Calculated properties

crystal	theory	result
ring fragment cyclo[CCHCHCHCH] adsorbed on the Si-terminated Mo₃Si(110) facet	rev-vdW-DF2	closest C(ads)–Si(surf) contact 1.86 Å; closest C(ads)–Mo(surf) contact 2.34 Å; longest intra-adsorbate C-C bond length 1.47 Å; d(C–H) in the adsorbate 1.09 Å
CH₃NCH* on Si-terminated TaSi₂(101̄2)	rev-vdW-DF2	closest C(ads)–Si(surf) contact 1.92 Å; closest C(ads)–Ta(surf) contact 2.31 Å; closest N(ads)–Si(surf) contact 1.86 Å; closest N(ads)–Ta(surf) contact 2.31 Å; d(C–H) in the adsorbate 1.10 Å; longest carbon-nitrogen bond length in the adsorbate 1.50 Å
SiICH₂CHCH₂* on Si-terminated CoSi₂(111)	rev-vdW-DF2	closest C(ads)–Si(surf) contact 1.96 Å; closest C(ads)–Co(surf) contact 2.21 Å; closest Si(ads)–Co(surf) contact 2.24 Å; minimum Si-Si bond length between adsorbate and surface 2.37 Å; longest intra-adsorbate C-C bond length 1.55 Å; d(C–Si) in the adsorbate 1.91 Å
Si-terminated IrSi(011) slab (axes b < a < c) carrying adsorbed CH₃CH	rev-vdW-DF2	closest C(ads)–Si(surf) contact 1.85 Å; closest C(ads)–Ir(surf) contact 2.20 Å; d(C–H) in the adsorbate 1.10 Å; C–C bond distance in the adsorbate 1.51 Å